1. Sc3Ti6N8 (P-31m): r2SCAN magnetic moment per atom 0.00 μB per atom
2. MnFeNi4Rh2 (P4mm): r2SCAN highest magnetic moment on any atom 3.61 μ_B, magnetization 1.27 T, magnitude of the spin polarization at the Fermi level 11 %, energy of the lowest non-ferromagnetic order relative to the ferromagnetic state 17 meV per magnetic atom
3. HgCd3Ta4O14 (C2/m): HSE06 heat of formation -2.21 eV atom⁻¹
4. Pt4Cu (I4/m): r2SCAN incompressibility 250 GPa
5. Zr6O2N (11-21) (P-31m): r2SCAN work function Φ 3.52 eV
6. Os4GeSi3 (P21): r2SCAN G-modulus 85 GPa, Young's modulus 225 GPa
7. FeNi2Pd3 (Cmmm), (111) surface: r2SCAN surface energy 1.89 J m-2
8. BaTiN2 (001) (P4/nmm): PBEsol ionization energy 1.89 eV
9. MnNb3O4 (Pm-3n): r2SCAN heat of formation -2.09 eV atom⁻¹
10. Ni4TlPb4Bi8 (10-1) (Pm), spin-restricted: r2SCAN surface energy 0.13 J m-2
11. Mg2Al2Si6C7O3 (P-3m1), (01-13) surface: r2SCAN+rVV10 (remark: may be polar) surface energy 2.94 J m-2
12. Ge2W8Se13S16 (P-1): HSE06 calculated E_gap 0.60 eV
13. Ag2CdSiTeS3 (Cm): r2SCAN+rVV10 mean atomic volume 23.7 Å^3/atom
14. SnP2O7 (P-1): G0W0 from r2SCAN calculated E_g (G0W0) 7.95 eV
15. BaAg2As2 (I4/mmm): r2SCAN heat of formation -0.56 eV atom⁻¹
16. SrZr4N5 (C2/m): r2SCAN ρ 6.69 g/cm3, atomization energy per atom 6.58 eV atom⁻¹, DOS at the Fermi level 0.242 per eV per atom
17. CuFe3O6 (R3): r2SCAN+U incompressibility 211 GPa
18. Y2ReO6 (P4_2/mnm): r2SCAN magnetic moment per atom 0.11 μB per atom
19. TaB (111) (Cmcm): r2SCAN (remark: on (111), with the saddle 0.35 eV below the gas) kinetic barrier to dissociative adsorption of NH3 gas with the r2SCAN meta-GGA 0.00 eV
20. Ir16Be8Al8H (Fmm2), spin-restricted: r2SCAN mean atomic volume 11.8 Å^3/atom
21. CaNi4B (P6/mmm): PBEsol G-modulus 77 GPa, Young's modulus 197 GPa
22. Hg3ZnSe4 (I-42m): r2SCAN+rVV10 ρ 7.50 g/cm3, ΔE vs. competing phases 24 meV per atom, atomization energy per atom 2.20 eV atom⁻¹
23. Ba2La2CuO3N2 (Immm): r2SCAN magnetic moment per atom 0.00 μB per atom
24. SrAl2C2 (P-3m1): r2SCANh calculated minimum direct band gap 2.20 eV, calculated band-gap energy (incl. SOC) 1.20 eV, ρ 3.91 g/cm3, ΔE vs. competing phases -5 meV per atom